Compound	Space group	Case	Functional	Electronic DOS in a window of about ±0.4 eV centered on the Fermi energy [states/eV per atom]
YRhAu2	I4/mmm	neutral Au-on-Rh antisite, 36-atom cell	DFT (r2SCAN)	0.285